Calculated properties

[r2SCAN] C2/m β-Ga₂O₃ with 1.67% F substitution on the O sublattice (9.5×10²⁰ dopants/cm³), ordered neutral dopants, 3 Ga neighbors (1 tetrahedral), undoped-host lattice (r2SCAN), site sym. m, w/o SOC (remark: not checked against measurements): calculated intrinsic band gap of the host material = 2.964 eV
[transition-state theory on r²SCAN+rVV10] a single Ir adatom at a close-packed step of Cu(100) (remark: this method missed its lab check on barriers; the adatom is metastable, as it's lower once it enters or rearranges the surface): terrace hopping rate per path at 25 °C = 1.3e-07 s⁻¹, terrace hopping rate per path at 100 °C = 0.0010 s⁻¹, terrace hopping rate per path at 250 °C = 27 s⁻¹, terrace hopping rate per path at 400 °C = 7900 s⁻¹
[r2SCAN] anatase O₂Ti (I4₁/amd, tetragonal), Na_Ti (remark: the spin is unsure): number of unpaired electrons per defect of charge +3 = 2, number of unpaired electrons per defect of charge +2 = 1, number of unpaired electrons per defect of charge +1 = 0.0, number of unpaired electrons per defect of charge 0 = 1, number of unpaired electrons per defect of charge -1 = 0.0, number of unpaired electrons per defect of charge -3 = 0.0
[RPBE at r²SCAN's lattice] 4H-CSi, Hᵢ-P_Si, 4H polytype, charge 0, Cs symmetry, local vibrational mode: the highest of 5: harm. freq. = 1509 cm-1
[HSE06] amorphous Al₂O₃/amorphous InGaZnO₄ heterostructure, Ga atom (bonded to 4 O at 1.83 to 1.89 Å; 2.6 Å from the defect's centre; 0.8 Å into the amorphous InGaZnO4 from the interface) at an O vacancy with added 2 H (charge +4; 1.8 Å into the amorphous InGaZnO4 from the interface) in a stack (remark: one small model of the interface; includes a wider rearrangement of the stack; atoms move off their sites; the passivant doesn't stay bonded at the defect; the defect has rebonded away from its first site): ground-state IAO charge of Ga = 1.14 e
[transition-state theory with Eckart tunneling on PW6B95-D3(BJ)//ωB97X-D3(BJ)] the gas-phase reaction MoH2Cp2 + Si(OH)(NH2)3 → MoH(OSi(NH2)3)Cp2 + H2, second reactant: a molecular model of a silanol on nitride; surface modeled: silicon nitride (remark: not checked against measurements): log10 k at 100 °C (high-pressure limit, k in cm³ molecule⁻¹ s⁻¹) = -41.9, log10 k at 200 °C (high-pressure limit, k in cm³ molecule⁻¹ s⁻¹) = -36.4, log10 k at 300 °C (high-pressure limit, k in cm³ molecule⁻¹ s⁻¹) = -32.7, log10 k at 400 °C (high-pressure limit, k in cm³ molecule⁻¹ s⁻¹) = -30.1
[r2SCAN] CTa (Fm-3m, cubic), Mn_Ta: QTAIM atomic charge q(Mn) = 1.27 e, local magnetic moment on Mn = 3.66 μB, Ω_rel = -1.0 Å³, closest Mn-C contact = 2.24 Å
[ωB97M-V//ωB97X-D3(BJ)] the gas-phase dissociation IrI4 → IrI3 + I (remark: not checked against measurements; a ground state's spin is unsure): bond dissociation energy D_0 = 1.69 eV
[PBEsol + Landauer transport] substitutional P on Sc sites at the Σ5 (210)[001] STGB in L1₂ Al₃Sc, areal solute density 2.68 atoms/nm² (remark: the same calculation in r2SCAN missed its lab check on pure metals' clean boundaries; may not be converged): Δγ_GB (specific resistance change from the clean GB) = 0.39 fΩ m², AR = 1.87 fΩ m², mean probability of electron backscattering at the interface = 52.0 %, areal Landauer conductance = 0.2776 ×10¹⁵ S/m²
[r2SCAN] bcc Mo(100) under a thin melt-quenched Ru layer, layer of 30 atoms per nm², mean of 2 samples, 159 Å² surface cell (remark: not checked against measurements; a learned potential made the layer; the bare face reconstructs in this cell; so thin a layer can crystallize, which makes the result depend on the cell): k∥-conserving fraction of electron reflection = 0.42, probability of electron reflection into another band = 0.44
[HSE06 on r²SCAN+rVV10 geometries] wurtzite AlN with In on 25% of the cation sites, stress-free, one quasi-random Al36In12N48 cell, lowest unconstrained path found for polarization reversal in 48 formula units: calculated band gap (at the transition state) = 3.4 eV
[r²SCAN+rVV10] clean p(2×2)-reconstructed Si(100) surface with asymmetric dimers, reaction PH3 → PH2* + H*, lateral cell area: 1.18 nm² (remark: not checked against measurements): ΔE_rxn (separated reactants → adsorbed products) = -2.26 eV